Simulation summary

[DFT-PBEsol] W substituting for Al at the Σ5 (310)[001] symmetric tilt grain boundary in θ-CuAl2, one solute atom per 0.91 nm² (remark: not checked against measurements): segregation energy from a substitutional site in bulk CuAl2 (negative if bound) (most stable site) = -0.51 eV